First-principles data

Q: What does harmonic transition-state theory on r²SCAN+rVV10//rev-vdW-DF2 give for the elementary step *AlH(N(CH₃)₃) → *Al(N(CH₃)₃) + *H on the Al/Ru termination of RuAl(110) (remark: the same calculation in rev-vdW-DF2 missed its lab check on barriers; the slab's lower magnetic state isn't used)?
A: The log10 of the forward rate coefficient in s⁻¹ at 200 °C is 13.0, the log10 of the forward rate coefficient in s⁻¹ at 300 °C is 13.1, the log10 of the forward rate coefficient in s⁻¹ at 400 °C is 13.1 and the log₁₀(k_−1/s⁻¹), reverse step, per site with θ = 1 for each reacting adsorbate, T = 300 °C is 13.1.

Task: estimate the harmonic transition-state theory on rev-vdW-DF2 result for NH₂NH* dissociation into NH₂* and NH* on Ni(111) (remark: this method missed its lab check on barriers).
Answer: log10 of the forward rate coefficient in s⁻¹ at 200 °C 7.6, log10 of the forward rate coefficient in s⁻¹ at 300 °C 8.7, log10 of the forward rate coefficient in s⁻¹ at 400 °C 9.4 and log₁₀(k_−1/s⁻¹), reverse step, per site with θ = 1 for each reacting adsorbate, T = 300 °C -3.8

Q: What does harmonic transition-state theory on rev-vdW-DF2 give for the reaction Mo((CH3)3CN)2(N(CH3)2)2* → Mo(CH3C(CH2)(CH3)N)((CH3)3CN)(N(CH3)2)2* + H* on Mo(321) precovered with 5.4 Si per nm² (1.67 nm² cell) (remark: this method missed its lab check on clean surfaces' barriers; may be too fast, as any rise to the separated fragments isn't counted)?
A: The log10 of the forward rate coefficient in s⁻¹ at 200 °C is 9.1, the log10 of the forward rate coefficient in s⁻¹ at 300 °C is 10.1, the log10 of the forward rate coefficient in s⁻¹ at 400 °C is 10.8 and the log10 of the reactive sticking coefficient at 300 °C is 0.0.

Q: What does harmonic transition-state theory on rev-vdW-DF2 give for SiIN(CH₃)₂(ads) → SiN(CH₃)₂(ads) + I(ads) on Ti₅Si₃(0001) with mixed Si/Ti termination (remark: this method missed its lab check on barriers; the program warned about an electronic state)?
A: The log10 of the forward rate coefficient in s⁻¹ at 200 °C is 2.6, the log10 of the forward rate coefficient in s⁻¹ at 300 °C is 4.4, the log10 of the forward rate coefficient in s⁻¹ at 400 °C is 5.6 and the log₁₀(k_−1/s⁻¹), reverse step, per site with θ = 1 for each reacting adsorbate, T = 300 °C is -4.4.

Task: estimate the harmonic transition-state theory on rev-vdW-DF2 result for H abstraction from adsorbed SiHOC(CH₃)(CHC(CH₃)(O)), giving SiOC(CH₃)(CHC(CH₃)(O))* + H*, on Ir(100) (remark: this method missed its lab check on barriers; the barrier may be far too high, as the top wasn't joined to the reactant; no saddle, as the path falls straight to the products).
Answer: log10 of the forward rate coefficient in s⁻¹ at 200 °C 8.4, log10 of the forward rate coefficient in s⁻¹ at 300 °C 9.4, log10 of the forward rate coefficient in s⁻¹ at 400 °C 10.0 and log₁₀(k_−1/s⁻¹), reverse step, per site with θ = 1 for each reacting adsorbate, T = 300 °C 4.8

Task: estimate the harmonic transition-state theory on r²SCAN+rVV10//rev-vdW-DF2 result for the reaction CH2CHC* + O* → CHCHC* + OH* on Pt(111) (remark: the same calculation in rev-vdW-DF2 missed its lab check on barriers).
Answer: common logarithm of the rate constant of the forward reaction in s⁻¹ per site, at 200 °C and unit coverages -1.4, common logarithm of the rate constant of the forward reaction in s⁻¹ per site, at 300 °C and unit coverages 1.1, common logarithm of the rate constant of the forward reaction in s⁻¹ per site, at 400 °C and unit coverages 2.9 and log₁₀(k_−1/s⁻¹), reverse step, per site with θ = 1 for each reacting adsorbate, T = 300 °C 3.9

Q: What does harmonic transition-state theory on r²SCAN+rVV10//rev-vdW-DF2 give for AlH(CH₃)₂(ads) → AlH(CH₃)(ads) + CH₃(ads) on CoAl(110) (Al/Co termination, Al precoverage 14.3 nm⁻²) (slab area 0.91 × 10⁻¹⁴ cm² per cell) (remark: the same calculation in rev-vdW-DF2 missed its lab check on clean surfaces' barriers; it may split as it lands; the slab's lower magnetic state isn't used)?
A: The log10 of the forward rate coefficient in s⁻¹ at 200 °C is 11.2, the log10 of the forward rate coefficient in s⁻¹ at 300 °C is 11.5 and the log10 of the forward rate coefficient in s⁻¹ at 400 °C is 11.7.

Q: What does harmonic transition-state theory on optB88-vdW//rev-vdW-DF2 give for *NH₃ → *NH₂ + *H on CO*-precovered Ru(0001), 9.8 CO* nm⁻² (slab area 1.02 × 10⁻¹⁴ cm² per cell) (remark: the same calculation in rev-vdW-DF2 missed its lab check on clean surfaces' barriers)?
A: The log10 of the forward rate coefficient in s⁻¹ at 200 °C is -2.9, the log10 of the forward rate coefficient in s⁻¹ at 300 °C is -0.1, the log10 of the forward rate coefficient in s⁻¹ at 400 °C is 1.9 and the log₁₀(k_−1/s⁻¹), reverse step, per site with θ = 1 for each reacting adsorbate, T = 300 °C is 3.0.

Task: estimate the harmonic transition-state theory on r²SCAN+rVV10//rev-vdW-DF2 result for the surface reaction Pt(CH₃)₂(CO)₂* → Pt(CH₂)(CH₃)(CO)₂* + H* over PtSi(011), Si-terminated, axes b < a < c, with a preadsorbed Si density of 15.8 per nm² (slab area 1.58 × 10⁻¹⁴ cm² per cell) (remark: the same calculation in rev-vdW-DF2 missed its lab check on clean surfaces' barriers; the surface itself rearranges; the search may have missed a lower arrangement of the layer; a lower path, on which other bonds change too, may exist; may be too fast, as any rise to the separated fragments isn't counted).
Answer: log10 of the forward rate coefficient in s⁻¹ at 200 °C -1.0, log10 of the forward rate coefficient in s⁻¹ at 300 °C 1.3, log10 of the forward rate coefficient in s⁻¹ at 400 °C 3.0 and log10 of the reactive sticking coefficient at 300 °C -6.4

Task: estimate the harmonic transition-state theory on optB88-vdW//rev-vdW-DF2 result for Cl transfer to the surface (MoO₂Cl₂* → MoO₂Cl* + Cl*) on the Si-terminated Mo₃Si(110) slab with a preadsorbed I layer of 5.9 atoms nm⁻² (slab area 1.35 × 10⁻¹⁴ cm² per cell) (remark: the same calculation in rev-vdW-DF2 missed its lab check on clean surfaces' barriers; the barrier may be far too high, as the path may not begin at the reactant's lowest pose; the layer rearranges into a higher form than its reference, and a lower one may exist; may be too fast, as any rise to the separated fragments isn't counted).
Answer: log10 of the forward rate coefficient in s⁻¹ at 200 °C 0.1, log10 of the forward rate coefficient in s⁻¹ at 300 °C 2.3, log10 of the forward rate coefficient in s⁻¹ at 400 °C 3.8 and log10 of the reactive uptake coefficient at 300 °C, excluding site blocking by the layer -10.4

Task: estimate the harmonic transition-state theory on r²SCAN+rVV10//rev-vdW-DF2 result for the elementary step CO₂* → CO* + O* on Si-terminated MoSi₂(112) (tetragonal phase) at an initial O* coverage of 12.1 nm⁻² (slab area 1.24 × 10⁻¹⁴ cm² per cell) (remark: the same calculation in rev-vdW-DF2 missed its lab check on clean surfaces' barriers; the surface itself rearranges; the layer rearranges into a higher form than its reference, and a lower one may exist; the layer has a lower arrangement that the search missed; the barrier may be too high, as the path starts above the reactants' lowest state; may include a further rebuilding of the surface).
Answer: log10 of the forward rate coefficient in s⁻¹ at 200 °C -0.1, log10 of the forward rate coefficient in s⁻¹ at 300 °C 2.7 and log10 of the forward rate coefficient in s⁻¹ at 400 °C 4.7

Task: estimate the harmonic transition-state theory on r²SCAN+rVV10//rev-vdW-DF2 result for Si₃H₈* + Cl* → SiH₃SiH₂SiH₂* + HCl* on Ni/Si-terminated NiSi(111) with 6.9 Cl·nm⁻² preadsorbed (slab area 1.16 × 10⁻¹⁴ cm² per cell) (remark: the same calculation in rev-vdW-DF2 missed its lab check on clean surfaces' barriers; an adsorbed state may be short-lived; the layer rearranges into a higher form than its reference, and a lower one may exist; the surface itself rearranges).
Answer: common logarithm of the rate constant of the forward reaction in s⁻¹ per site, at 200 °C and unit coverages 1.8, common logarithm of the rate constant of the forward reaction in s⁻¹ per site, at 300 °C and unit coverages 3.7 and common logarithm of the rate constant of the forward reaction in s⁻¹ per site, at 400 °C and unit coverages 5.0

Q: What does harmonic transition-state theory on r²SCAN+rVV10//rev-vdW-DF2 give for the reaction TaI₅* → TaI₄* + I* on Al-terminated Al₃Ta(110) precovered with 7.2 CH₃ per nm² (slab area 1.4 × 10⁻¹⁴ cm² per cell) (remark: the same calculation in rev-vdW-DF2 missed its lab check on clean surfaces' barriers; the layer has a lower arrangement that the search missed; the layer rearranges into a higher form than its reference, and a lower one may exist; only an estimate, as no saddle converged; may be too fast, as any rise to the separated fragments isn't counted)?
A: The log10 of the forward rate coefficient in s⁻¹ at 200 °C is 11.5, the log10 of the forward rate coefficient in s⁻¹ at 300 °C is 11.7 and the log10 of the forward rate coefficient in s⁻¹ at 400 °C is 11.9.

Q: What does harmonic transition-state theory on optB88-vdW//rev-vdW-DF2 give for the elementary step WO₂Cl₂* → WO₂Cl* + Cl* on Si-terminated WSi₂(112) (tetragonal phase) at an initial Cl* coverage of 8.0 nm⁻² (slab area 1.24 × 10⁻¹⁴ cm² per cell) (remark: the same calculation in rev-vdW-DF2 missed its lab check on clean surfaces' barriers; the surface itself rearranges; the layer rearranges into a higher form than its reference, and a lower one may exist; an adsorbed state may be short-lived; the layer has a lower arrangement that the search missed; the saddle has no imaginary mode on a rigid slab; may include a further rebuilding of the surface; may be too fast, as any rise to the separated fragments isn't counted)?
A: The log10 of the forward rate coefficient in s⁻¹ at 200 °C is 11.2, the log10 of the forward rate coefficient in s⁻¹ at 300 °C is 11.4 and the log10 of the forward rate coefficient in s⁻¹ at 400 °C is 11.6.

Task: estimate the harmonic transition-state theory on RPBE//rev-vdW-DF2 result for the reaction HfCp2(NH)* → HfCp2* + NH* on Hf/N-terminated HfN(100) (remark: an adsorbate's ring lies on the surface, and has nearly left its metal; the barrier may be far too high, as the path may not begin at the reactant's lowest pose).
Answer: log10 of the forward rate coefficient in s⁻¹ at 200 °C -8.9, log10 of the forward rate coefficient in s⁻¹ at 300 °C -5.1 and log10 of the forward rate coefficient in s⁻¹ at 400 °C -2.5

Task: estimate the harmonic transition-state theory on optB88-vdW//rev-vdW-DF2 result for the splitting of Nb(CH₃)₃Cl₂* into Nb(CH₃)₂Cl₂* and CH₃* on the silicon-terminated (101̄2) face of NbSi₂ already carrying 7.8 adsorbed chlorine atoms per square nanometer (slab area 1.53 × 10⁻¹⁴ cm² per cell) (remark: the same calculation in rev-vdW-DF2 missed its lab check on clean surfaces' barriers; the surface itself rearranges; an adsorbed state may be short-lived; the layer has a lower arrangement that the search missed; DFT didn't follow the whole path; may be too fast, as any rise to the separated fragments isn't counted).
Answer: log10 of the forward rate coefficient in s⁻¹ at 200 °C 4.6, log10 of the forward rate coefficient in s⁻¹ at 300 °C 5.9 and log10 of the forward rate coefficient in s⁻¹ at 400 °C 6.8

Q: What does harmonic transition-state theory on optB88-vdW//rev-vdW-DF2 give for the reaction Cu(cyclo[CCHCHCHCH])* → Cu* + cyclo[CCHCHCHCH]* on Al/Cu-terminated θ-CuAl2(101) (remark: the same calculation in rev-vdW-DF2 missed its lab check on barriers)?
A: The log10 of the forward rate coefficient in s⁻¹ at 200 °C is 7.2, the log10 of the forward rate coefficient in s⁻¹ at 300 °C is 8.2, the log10 of the forward rate coefficient in s⁻¹ at 400 °C is 8.9 and the log₁₀(k_−1/s⁻¹), reverse step, per site with θ = 1 for each reacting adsorbate, T = 300 °C is 6.7.

Q: What does harmonic transition-state theory on RPBE//rev-vdW-DF2 give for the reaction RhCp(CO)2* → Rh(CO)2* + (Cp)* on Rh(211) precovered with 7.9 O per nm² (1.78 nm² cell) (remark: the layer rearranges into a higher form than its reference, and a lower one may exist; an adsorbate's ring lies on the surface, and has nearly left its metal; may be too fast, as any rise to the separated fragments isn't counted; the reactant is unbound in this method, so this means little)?
A: The log10 of the forward rate coefficient in s⁻¹ at 200 °C is 5.3, the log10 of the forward rate coefficient in s⁻¹ at 300 °C is 6.7 and the log10 of the forward rate coefficient in s⁻¹ at 400 °C is 7.7.

Task: estimate the harmonic transition-state theory on r²SCAN+rVV10//rev-vdW-DF2 result for RhCl₃* → RhCl₂* + Cl* on Al/Rh-terminated RhAl(110) with 5.9 Cl/nm² preadsorbed (slab area 1.01 × 10⁻¹⁴ cm² per cell) (remark: the same calculation in rev-vdW-DF2 missed its lab check on clean surfaces' barriers; an adsorbed state may be short-lived; the saddle has no imaginary mode on a rigid slab; may be too fast, as any rise to the separated fragments isn't counted).
Answer: log10 of the forward rate coefficient in s⁻¹ at 200 °C 11.6, log10 of the forward rate coefficient in s⁻¹ at 300 °C 11.8 and log10 of the forward rate coefficient in s⁻¹ at 400 °C 11.9

Q: What does harmonic transition-state theory on r²SCAN+rVV10//rev-vdW-DF2 give for hydrogen loss from adsorbed SiH₃CH₃ (SiH₃CH₃* → SiH₂CH₃* + H*) on the Si-terminated C54-TiSi₂(111) slab carrying 10.3 preadsorbed CH₃/nm² (slab area 1.36 × 10⁻¹⁴ cm² per cell) (remark: the same calculation in rev-vdW-DF2 missed its lab check on clean surfaces' barriers; the surface itself rearranges; the layer rearranges into a lower form than its reference; the layer has a lower arrangement that the search missed; the barrier may be too high, as the path starts above the reactants' lowest state; counts from the reactant's rearranged layer; may include a further rebuilding of the surface)?
A: The log10 of the forward rate coefficient in s⁻¹ at 200 °C is -13.6, the log10 of the forward rate coefficient in s⁻¹ at 300 °C is -9.4 and the log10 of the forward rate coefficient in s⁻¹ at 400 °C is -6.4.

Task: estimate the harmonic transition-state theory on RPBE//rev-vdW-DF2 result for Cl transfer to the surface (SiH₃Cl* → SiH₃* + Cl*) on the Si-terminated TaSi₂(101̄2) slab with a preadsorbed I layer of 6.5 atoms nm⁻² (slab area 1.53 × 10⁻¹⁴ cm² per cell) (remark: the surface itself rearranges; an adsorbed state may be short-lived; the barrier may be far too high, as the path may not begin at the reactant's lowest pose; the search may have missed a lower arrangement of the layer; the reactant is unbound in this method, so this means little).
Answer: log10 of the forward rate coefficient in s⁻¹ at 200 °C -18.9, log10 of the forward rate coefficient in s⁻¹ at 300 °C -13.8 and log10 of the forward rate coefficient in s⁻¹ at 400 °C -10.3

Q: What does harmonic transition-state theory on r²SCAN+rVV10//rev-vdW-DF2 give for the elementary step *Al(N(CH₃)₂)3Cl → *Al(N(CH₃)₂)3 + *Cl over the Al-terminated Ni₂Al₃ (101̄1) facet (remark: the same calculation in rev-vdW-DF2 missed its lab check on barriers)?
A: The log10 of the forward rate coefficient in s⁻¹ at 200 °C is 4.9, the log10 of the forward rate coefficient in s⁻¹ at 300 °C is 6.5, the log10 of the forward rate coefficient in s⁻¹ at 400 °C is 7.6 and the log₁₀(k_−1/s⁻¹), reverse step, per site with θ = 1 for each reacting adsorbate, T = 300 °C is 1.2.

Q: What does harmonic transition-state theory on RPBE//rev-vdW-DF2 give for Si₃H₈* dissociating to SiH₃SiH₂* + SiH₃* on Co/Si-terminated CoSi(100) carrying 0.6 preadsorbed iPr-dad per square nanometre (1.56 nm² cell, iPr-dad: 1,4-diisopropyl-1,4-diazabutadiene) (remark: an adsorbate has partly split; an adsorbed state may be short-lived; it may split as it lands)?
A: The log10 of the forward rate coefficient in s⁻¹ at 200 °C is 7.9, the log10 of the forward rate coefficient in s⁻¹ at 300 °C is 8.8 and the log10 of the forward rate coefficient in s⁻¹ at 400 °C is 9.3.

Task: estimate the harmonic transition-state theory on r²SCAN+rVV10//rev-vdW-DF2 result for CoH(PF₃)₄(a) → Co(PF₃)₄(a) + H(a) on the Co(0001) facet (remark: the same calculation in rev-vdW-DF2 missed its lab check on barriers; it probably has a faster way to split).
Answer: log10 of the forward rate coefficient in s⁻¹ at 200 °C 11.2, log10 of the forward rate coefficient in s⁻¹ at 300 °C 11.5, log10 of the forward rate coefficient in s⁻¹ at 400 °C 11.8, log₁₀(k_−1/s⁻¹), reverse step, per site with θ = 1 for each reacting adsorbate, T = 300 °C 3.1 and log10 of the reactive sticking coefficient at 300 °C -0.2

Q: What does harmonic transition-state theory on rev-vdW-DF2 give for the reaction AlH(CH3)2* → Al(CH3)2* + H* on Al/Ir-terminated IrAl(110) precovered with 15.6 Ir per nm² (1.02 nm² cell) (remark: this method missed its lab check on clean surfaces' barriers; a bond is so stretched that an adsorbate may be little more than its pieces; a pose with a barely broken bond is lower; an adsorbed state may be short-lived; it may split as it lands)?
A: The log10 of the forward rate coefficient in s⁻¹ at 200 °C is 9.2, the log10 of the forward rate coefficient in s⁻¹ at 300 °C is 9.9 and the log10 of the forward rate coefficient in s⁻¹ at 400 °C is 10.5.

Task: estimate the harmonic transition-state theory on RPBE//rev-vdW-DF2 result for SiH₂Cl₂* dissociation to SiH₂Cl* + Cl* over Si-precovered, Si-terminated NiSi₂(111) (15.6 adatoms/nm²) (slab area 1.15 × 10⁻¹⁴ cm² per cell) (remark: the reactant is unbound in this method, so this means little).
Answer: log10 of the forward rate coefficient in s⁻¹ at 200 °C 3.3, log10 of the forward rate coefficient in s⁻¹ at 300 °C 4.8 and log10 of the forward rate coefficient in s⁻¹ at 400 °C 5.9

Task: estimate the harmonic transition-state theory on r²SCAN+rVV10//rev-vdW-DF2 result for the reaction cyclo[CH(SiCl2)CHCHCHCH]* → cyclo[CH(SiCl)CHCHCHCH]* + Cl* on Si-terminated HfSi(210) (axes b < c < a) (remark: the same calculation in rev-vdW-DF2 missed its lab check on barriers).
Answer: log10 of the forward rate coefficient in s⁻¹ at 200 °C 11.9, log10 of the forward rate coefficient in s⁻¹ at 300 °C 12.1, log10 of the forward rate coefficient in s⁻¹ at 400 °C 12.2 and log₁₀(k_−1/s⁻¹), reverse step, per site with θ = 1 for each reacting adsorbate, T = 300 °C 7.6

Task: estimate the harmonic transition-state theory on r²SCAN+rVV10//rev-vdW-DF2 result for the reaction Al(EtCp)(CH3)2* → Al(EtCp)(CH3)* + CH3* on Al/Ni-terminated NiAl(110) (remark: the same calculation in rev-vdW-DF2 missed its lab check on barriers; an adsorbate's ring lies on the surface, and has nearly left its metal).
Answer: log10 of the forward rate coefficient in s⁻¹ at 200 °C 8.4, log10 of the forward rate coefficient in s⁻¹ at 300 °C 9.3 and log10 of the forward rate coefficient in s⁻¹ at 400 °C 9.8